Simulation summary

When TaAlS₄ in I4₁md is calculated with DFT (PBEsol), the ΔHf is -0.9 eV atom⁻¹.
When NbAlO₄ in P-1 is calculated with r2SCAN meta-GGA, the ΔHf is -3.0 eV atom⁻¹.
When MnP-type NiSi in Pnma is calculated with DFT (PBE), the ΔHf is -0.5 eV atom⁻¹. As measured, it has a formation enthalpy of -85.3 kJ/mol (298 K).
When Ni₄CoSi₁₀ in R-3m is calculated with DFT-LDA, the ΔHf is -0.5 eV atom⁻¹.
We ran DFT-LDA on Ga₂In₂Se₃Te in Cm and found that its ΔHf is -0.5 eV atom⁻¹.
When Sc2MgCdAl2O8 in Pm is calculated with MACE-MPA-0 (machine-learned potential), the ΔHf is -3.0 eV atom⁻¹.
When Ta₂HfSi₃C₆ in P3m1 is calculated with PET-OMAD-S (machine-learned potential), the ΔHf is 0.0 eV atom⁻¹.
When NbTaLiNaO₆ in R3 is calculated with DFT (PBEsol), the ΔHf is -2.7 eV atom⁻¹.
When TiZrHf₂O₈ in P-42m is calculated with DFT (PBEsol), the ΔHf is -3.5 eV atom⁻¹.
We ran DFT (PBE) on SiC in P6₃/mmc (remark: doubtful: it includes the strain energy of another functional's geometry) and found that its ΔHf is 0.5 eV atom⁻¹. As measured, SiC (β, cubic, F-43m) has a formation enthalpy of -65.3 kJ/mol (298 K).
We ran DFT (PBEsol) on Zr₃HfSe₈ in I-42m (remark: doubtful: it includes the strain energy of another functional's geometry) and found that its ΔHf is -1.1 eV atom⁻¹.
When MnCrB7C in Pm is calculated with DFT (PBEsol), the ΔHf is -0.2 eV atom⁻¹.
When Al₅P₄Bi in I-4 is calculated with revPBE+D3, the ΔHf is -0.5 eV atom⁻¹.
We ran PBE+U on Sr4VTaO8 in Cmmm and found that its ΔHf is -3.2 eV atom⁻¹.
We ran DFT (PBEsol) on EuMg2Bi2 in P-3m1 and found that its ΔHf is -0.6 eV atom⁻¹.
We ran DFT (PBEsol) on Al₂ScLuO₆ in Fm-3m and found that its ΔHf is -3.1 eV atom⁻¹.
When In4Se3S in P3m1 is calculated with r²SCAN+D4, the ΔHf is -0.7 eV atom⁻¹.
We ran DFT (PBE) on Ag3Cu3Al2 in Pmm2 and found that its ΔHf is -0.1 eV atom⁻¹.
When Cs4InNbBr12 in R-3m is calculated with DFT (PBEsol) (remark: doubtful: it includes the strain energy of another functional's geometry), the ΔHf is -1.6 eV atom⁻¹.
When ZrGeO4 in I-4m2 is calculated with DFT-LDA, the ΔHf is -2.8 eV atom⁻¹.
We ran DFT (PBE) on AlNb2 in P63/mmc (remark: doubtful: it includes the strain energy of another functional's geometry) and found that its ΔHf is -0.2 eV atom⁻¹.
When GaAgO₂ in P3m1 is calculated with MACE-MPA-0 (machine-learned potential), the ΔHf is -1.1 eV atom⁻¹.
We ran MS2 on V₃WO₈ in C2/m (remark: doubtful: it includes the strain energy of another functional's geometry) and found that its ΔHf is -2.5 eV atom⁻¹.
When Al₂GaSb₂As in P3m1 is calculated with DFT (PBE), the ΔHf is -0.2 eV atom⁻¹.